Calculated properties

| formula | symmetry | theory | result |
|---|---|---|---|
| ordered Rb1.5K0.5MgSn | Pm | r2SCAN | Rb 4p PDOS per atom integrated over occupied states 6.0; band center ε_4p − E_VBM of occupied Rb states -12.49 eV; K 3p PDOS per atom integrated over occupied states 6.0; band center ε_3p − E_VBM of occupied K states -15.38 eV; Sn 5s PDOS per atom integrated over occupied states 1.7; band center ε_5s − E_VBM of occupied Sn states -6.43 eV |
| In3Ga8Sn | R3m | r2SCAN | In 5s PDOS per atom integrated over occupied states 1.4; occupied In 5s band centre relative to EF -4.00 eV; In 5p PDOS per atom integrated over occupied states 1.5; occupied In 5p band centre relative to EF -4.06 eV; Ga 4s PDOS per atom integrated over occupied states 1.3; occupied Ga 4s band centre relative to EF -5.29 eV |